First-principles data

r2SCAN gives Co3In7 in Im-3m, No. 229 a shear modulus μ of 43 GPa and a Young's modulus of 109 GPa.

r2SCAN predicts that the (0001) Sn2Te3 surface in R-3m, No. 166 has an E_surf of 0.06 J/m2.

the Bethe-Salpeter equation (on r²SCAN's bands, from G0W0's gap) predicts that orthorhombic LiGaS2 (gap: G0W0) has a calculated E_opt (lowest bright exciton, QP gap from G0W0) of 4.68 eV.

the study of doping limits (r²SCAN+rVV10, against HSE06's band edges) predicts that ScIn3S6 in I4_1/amd, No. 141 has a VBM-referenced Fermi energy at the hole-doping limit of 0.94 eV, an n-type pinning energy below the CBM of -0.32 eV and a higher of the two doping limits, each measured into the gap from its band edge of 0.94 eV.

r²SCAN+U predicts that ZnV3O8 in Iba2, No. 45 (remark: the magnetic order is undecided) has a maximum atomic magnetic moment μ_max of 0.70 Bohr magnetons, a saturation magnetic polarisation Js of 0.08 T and an energy gain of the FM state over the most stable alternative spin configuration of 0.0 meV per magnetic atom.

r²SCANh gives wurtzite ZnSe in P63mc an E_f of -0.90 eV atom⁻¹. Measurements on ZnSe (F-43m) find a formation enthalpy of -163 kJ/mol.

HSE06 predicts that NaTaO3 in R3c, No. 161 has a calculated VBM–CBM gap of 4.42 eV. In the lab, NaTaO3 (perovskite, Pnma) shows a band gap of 4.0 eV (powder, solid-state synthesis at 850 °C).

r2SCAN gives Pd5SnSi in P4/mmm a B0 of 173 GPa.